DFT results

Task: estimate the GGA-PBE result for Sb substituting for S in marcasite FeS2 in Pnnm (1 in 16).
Answer: lattice constant a 4.531 Å, lattice constant b 5.483 Å, lattice constant c 3.400 Å, mean distance from the doped site to its 4 nearest neighbours 2.437 Å and change in volume per atom 3.764 %

Q: What does GGA-PBEsol give for tetragonal Zn2BVAs4 in I-4?
A: The lattice constant a is 5.352 Å and the lattice constant c is 10.86 Å.

Task: estimate the DFT-LDA result for Ge2SiN4 in Pm.
Answer: lattice constant a 7.853 Å, lattice constant b 3.007 Å and lattice constant c 7.864 Å

Task: estimate the GGA-PBE result for Cd substituting for Na in NaMnO2 in P2/c (1 in 8).
Answer: lattice constant a 2.891 Å, lattice constant b 6.370 Å, lattice constant c 5.689 Å, mean distance from the doped site to its 6 nearest neighbours 2.369 Å and change in volume per atom 1.347 %

Q: What does PBE+D3(BJ) give for Nb(Mo) (next to 4 S and 2 Se) in monoclinic ordered MoSSe0.25Te0.75 in Cm (1 in 8)?
A: The lattice constant a is 26.20 Å, the lattice constant b is 3.302 Å, the lattice constant c is 5.731 Å, the mean distance from the doped site to its 6 nearest neighbours is 2.495 Å and the change in volume per atom is 0.226 %.

As measured, HfSi (Pnma) has a density of 10.28 g/cm³ (X-ray).
Task: estimate the GGA-PBEsol result for hexagonal hafnium monosilicide (HfSi) in P63/mmc.
Answer: lattice constant a 3.689 Å, lattice constant c 6.639 Å, density 8.766 g/cm³, mean distance to the nearest neighbour 2.700 Å and shortest distance between two atoms 2.700 Å

Task: estimate the GGA-PBE result for rhombohedral TaNb6C7 in R-3m.
Answer: lattice constant a 3.170 Å and lattice constant c 54.39 Å

Task: estimate the r²SCAN result for monoclinic Cd6S5Se in Cm.
Answer: lattice constant a 21.80 Å, lattice constant b 4.196 Å, lattice constant c 6.825 Å and β of the conventional cell 90.02 °

Task: estimate the r²SCAN result for cubic Ba2AgSb in Fm-3m.
Answer: lattice constant a 8.330 Å

Task: estimate the GGA-PBEsol result for Nb substituting for W in WO3 in Pmmn (under -1% of biaxial strain in the (100) plane, 1 in 8).
Answer: lattice constant a 5.284 Å, lattice constant b 5.399 Å, lattice constant c 3.875 Å, mean distance from the doped site to its 6 nearest neighbours 1.961 Å and change in volume per atom 0.824 %

Task: estimate the rev-vdW-DF2 result for Br substituting for Te (next to 3 Bi) in Ge2BiAsTe5 in P3m1 (5% Br).
Answer: lattice constant a 4.244 Å, lattice constant c 16.88 Å, mean distance from the doped site to its 3 nearest neighbours 3.115 Å and change in volume per atom -0.282 %

Q: What does GGA-PBE give for Ga(Al) (site 3 of 4) in orthorhombic Cu3Al5 in Pmm2 (5% Ga)?
A: The lattice constant a is 3.824 Å, the lattice constant b is 5.593 Å, the lattice constant c is 5.409 Å, the mean distance from the doped site to its 12 nearest neighbours is 2.752 Å and the change in volume per atom is 0.138 %.